DFT-r2SCAN gives MoRu3 (P-6m2) a shear modulus μ of 151 GPa and an elastic modulus (E) of 390 GPa. DFT-r2SCAN predicts that ScGe4Te2 (R-3m) has a shear modulus μ of 23 GPa and an elastic modulus (E) of 60 GPa. DFT-r2SCAN predicts that TaMo2Ga2B4 (P42/mmc) has a shear modulus μ of 164 GPa and an elastic modulus (E) of 404 GPa. DFT-r2SCAN predicts that K2HfSi3O9 (P63/m) has a shear modulus μ of 43 GPa and an elastic modulus (E) of 108 GPa.